Simulation summary

With r²SCAN ΔSCF, we obtain for a Zn atom (neighbours O at 1.85, 1.90 and 1.94 Å; nearest metal Ga at 2.98 Å; 2.41 Å from the defect) at an O vacancy (charge +2; the missing O was bonded to 2 Ga and 1 Zn; nearest metals Ga at 1.6 Å, Ga at 2.0 Å, Zn at 2.4 Å, Ga at 3.3 Å and Zn at 3.3 Å) in amorphous In-Ga-Zn oxide (In:Ga:Zn = 1:3:6) (remark: not checked against measurements; a learned potential made the glass; includes a lasting rearrangement of the glass; without the cell's charged background, about 0.2 eV higher per unit of positive charge) a core-level Zn 2p binding-energy shift (relative to its element's mean in the defect-free film) of 1.11 eV. Calculations on a Zn atom (with a share of the trapped electrons; neighbours O at 1.94, 1.98 and 2.46 Å; nearest metal Ga at 2.42 Å; 1.51 Å from the defect) at an O vacancy with one H 2.8 Å away (charge -1; as H on metal; the missing O was bonded to 1 Ga and 2 Zn; the metals nearest to the vacant site are Zn at 1.5 Å, Ga at 1.6 Å, Zn at 1.9 Å, Zn at 3.2 Å and Zn at 3.5 Å) in gallium zinc oxide (amorphous, 1 Ga per 5 Zn) with r²SCAN ΔSCF (remark: not checked against measurements; a learned potential made the glass; metals trap two of the electrons, and in HSE06 such forms are almost never as stable as charge +1; without the cell's charged background, about 0.2 eV higher per unit of positive charge) yield a core-level Zn 2p binding-energy shift (relative to its element's mean in the defect-free film) of 0.24 eV. With LAK ΔSCF on r²SCAN geometries, we obtain for a Zn atom (with a share of the trapped electrons; neighbours O at 1.93, 1.98 and 2.07 Å; nearest metal Zn at 2.43 Å; 1.5 Å from the defect) at an O vacancy (charge 0; the missing O was bonded to 1 In and 3 Zn; nearest metals Zn at 1.3 Å, Zn at 1.5 Å, Zn at 2.1 Å, In at 2.6 Å and In at 3.4 Å) in indium zinc oxide (amorphous, 1 In per 5 Zn) (remark: not checked against measurements; a learned potential made the glass; includes a lasting rearrangement of the glass) a core-level Zn 2p binding-energy shift (relative to its element's mean in the defect-free film) of -0.28 eV. Calculations on the nearest metal to an H on metal at an O vacancy holding one H (charge -1; with two electrons trapped on metals) in amorphous InGaZnO4 with a low mass density of 4.75 g cm⁻³ with HSE06 ΔSCF on r²SCAN geometries (remark: not checked against measurements; a learned potential made the glass; without the cell's charged background, about 0.2 eV higher per unit of positive charge; some sites may ionize in a larger cell; most sites are probably less stable than at charge +1) yield a core-level Zn 2p binding-energy shift (relative to its element's mean in the defect-free film, mean over 5 sites where that is Zn) of -0.18 eV, a core-level Zn 2p binding-energy shift (relative to its element's mean in the defect-free film, lowest of 5 sites where that is Zn) of -0.84 eV and a core-level Zn 2p binding-energy shift (relative to its element's mean in the defect-free film, highest of 5 sites where that is Zn) of 0.30 eV.